DFT results

Within DFT-LDA, La₆SbAs₂Te₃ (C2/m) (remark: doubtful: it includes the strain energy of another functional's geometry) is found to have a mixing energy relative to La₂AsTe and La₂SbTe in the P4/mmm structure of -1.542 meV per atom.